{"formula": "Cu2GeS3 (copper germanium sulphide)", "sg": "Fdd2", "case": "selenium atom occupying a sulfur lattice site (site 1 of 3), 1 in 12", "xc": "hybrid DFT (HSE06)", "remark": "doubtful: it includes the strain energy of another functional's geometry", "substitution energy [eV]": 0.25}
{"formula": "V3WB8", "sg": "P6/mmm", "xc": "DFT (PBEsol)", "enthalpy of formation [eV atom⁻¹]": -0.64}
{"formula": "(100)-oriented Pb4SnTe5 surface", "sg": "Immm", "case": "4.5 Å film", "xc": "DFT (PBEsol)", "surface energy σ [J/m2]": 0.25}
{"formula": "Y3GeTe2", "sg": "C2/m", "xc": "DFT (r2SCAN)", "density of states within about 0.4 eV of the Fermi energy [states/eV per atom]": 0.333}
{"formula": "Mn2CoPtNi8", "sg": "P2/m", "case": "neutral nickel antisite on the manganese site, 24-atom cell", "xc": "DFT (PBEsol)", "mean outward displacement of first-shell atoms from the defect site [angstrom]": -0.016, "largest displacement of a host atom [angstrom]": 0.035}
{"formula": "TiRe3Pd10Cu2", "sg": "Pmmm", "xc": "DFT (PBEsol)", "Re–neighbour distance averaged over the 12 closest atoms [angstrom]": 2.721}
{"formula": "In5Sn", "sg": "R32", "xc": "DFT (PBEsol)", "enthalpy of formation [eV atom⁻¹]": 0.01}
{"formula": "fluorite-type PtIn2", "case": "hafnium atom occupying an indium lattice site, 1 in 16", "xc": "MACE-MPA-0 (machine-learned potential)", "substitution energy [eV]": -0.73}
{"formula": "Y3CuAl3Ge2", "sg": "P31m", "case": "neutral Y vacancy, 27-atom cell", "xc": "vdW-DF-cx", "density of states within about 0.4 eV of the Fermi energy [states/eV per atom]": 0.423}
{"formula": "ordered Cd0.5Hg0.5S", "case": "(100)-oriented slab, about 10 Å thick ({110} on the underlying cubic axes), with Te for the outermost S", "xc": "DFT (PBEsol)", "electron affinity [eV]": 4.30}
{"formula": "Y2PtAg", "sg": "P4/mmm", "xc": "DFT (r2SCAN)", "density of states within about 0.4 eV of the Fermi energy [states/eV per atom]": 0.629}
{"formula": "(010)-oriented ordered Cd0.25Zn0.75Te surface", "sg": "Cm", "case": "10.9 Å film", "xc": "AM05", "ionization potential (IP) [eV]": 5.15}
{"formula": "Ta3Ti2V2C7", "sg": "R-3m", "xc": "DFT (PBEsol)", "enthalpy of formation [eV atom⁻¹]": -0.71}
{"formula": "Pt3Sn2", "sg": "Cmcm", "case": "neutral tin vacancy (8-fold site), 30-atom cell, Pt-rich", "xc": "DFT (PBEsol)", "E_f [eV]": 1.57}
{"formula": "NaGaBr4 (sodium tetrabromogallate)", "sg": "Pnma", "case": "neutral bromine vacancy (site 2 of 3), 24-atom cell", "xc": "TM", "theoretical widest band gap in the vicinity of the Fermi level [eV]": 1.511, "theoretical electronic gap between occupied and empty levels [eV]": 0.805}
{"formula": "Ti6PdIn", "sg": "Pm-3", "case": "gold atom occupying a palladium lattice site, 1 in 4", "xc": "DFT (PBEsol)", "substitution energy [eV]": -0.27}
{"formula": "(101)-oriented V5Mo4Rh surface", "sg": "P4/mmm", "case": "5.9 Å film", "xc": "DFT (r2SCAN)", "⟨dNN⟩ [angstrom]": 2.456, "film thickness (nucleus to nucleus) [angstrom]": 4.949, "minimum distance between any two atoms [angstrom]": 2.387}
{"formula": "Li2PdI6", "sg": "P-31m", "case": "freestanding sheet, 1 layer", "xc": "r2SCAN+D3(BJ)", "cleavage energy Ecl [J/m2]": 0.19}
{"formula": "W2P3", "sg": "C2/m", "case": "neutral phosphorus vacancy (site 1 of 3), 30-atom cell", "xc": "DFT (r2SCAN)", "mean outward displacement of first-shell atoms from the defect site [angstrom]": 0.016, "largest displacement of a host atom [angstrom]": 0.122}
{"formula": "TiNbGaC", "sg": "P63mc", "case": "Al substituting for Ga, 25% Al", "xc": "hybrid DFT (HSE06)", "density of states within about 0.4 eV of the Fermi energy [states/eV per atom]": 0.248}
{"formula": "(010)-oriented Ti2NbVO8 surface", "sg": "Imm2", "case": "9.8 Å film", "xc": "MS-B86bl", "density of states within about 0.2 eV of the Fermi energy [states/eV per atom]": 0.101, "electron spin polarization in an energy window around EF [%]": 97.68, "maximum local spin moment [μ_B]": 1.761}
{"formula": "rock-salt TiN", "sg": "Fm-3m", "expt.": "band gap = 0 eV (rock-salt (B1), a metal, no gap)", "xc": "hybrid DFT (HSE06)", "theoretical VBM–CBM gap [eV]": 0.00}
{"formula": "(100)-oriented trirutile-type nickel tantalate surface", "case": "9.5 Å film", "xc": "HSE12s", "maximum local spin moment [μ_B]": 1.801}
{"formula": "Sn3Ge7Si2", "sg": "P3m1", "case": "bismuth atom occupying a tin lattice site (next to 1 Ge and 3 Sn), 1 in 9", "xc": "DFT (PBEsol)", "density of states within about 0.4 eV of the Fermi energy [states/eV per atom]": 0.243}
{"formula": "MgCd5Se4Te2", "sg": "P3m1", "case": "bismuth atom occupying a selenium lattice site (site 3 of 4), 1 in 12", "xc": "BLYP", "theoretical electronic gap between occupied and empty levels [eV]": 0.000}
{"formula": "B2 ruthenium monoaluminide", "sg": "Pm-3m", "case": "tungsten atom occupying an aluminum lattice site, 1 in 16", "xc": "SevenNet-0 (machine-learned potential)", "substitution energy [eV]": 0.45}
{"formula": "Ta2AgCuAl2", "sg": "Pm", "case": "scandium atom occupying a tantalum lattice site (next to 2 Ag, 7 Al, 3 Cu and 4 Ta), 1 in 12", "xc": "DFT (PBEsol)", "density of states within about 0.4 eV of the Fermi energy [states/eV per atom]": 0.718}
{"formula": "PbZr3O7", "sg": "P21/m", "case": "F substituting for O (site 6 of 7), 1 in 28", "xc": "DFT (r2SCAN)", "cell length a [angstrom]": 7.145, "lattice constant b [angstrom]": 3.998, "c [angstrom]": 11.65, "average distance from the impurity site to the 4 nearest atoms [angstrom]": 2.370, "ΔV_atom/V_atom [%]": 0.942}
{"formula": "CdPSe2S", "sg": "C2/m", "xc": "rVV10", "minimum optical phonon frequency ω_min at the Γ point (imaginary modes negative) [cm⁻¹]": 14.17}
{"formula": "β-gallium sesquiselenide", "case": "mercury atom occupying a gallium lattice site (site 2 of 2), 1 in 20", "xc": "DFT (PBEsol)", "remark": "doubtful", "substitution energy [eV]": 1.56}
{"formula": "SrHgSn", "sg": "Cmc21", "case": "neutral strontium vacancy, 24-atom cell", "xc": "DFT (PBEsol)", "density of states within about 0.4 eV of the Fermi energy [states/eV per atom]": 0.302}
{"formula": "(100)-oriented YTaGe surface", "sg": "P4/nmm", "case": "4.0 Å film", "xc": "HSEsol+SOC", "remark": "doubtful: it includes the strain energy of another functional's geometry", "surface energy σ [J/m2]": 1.97}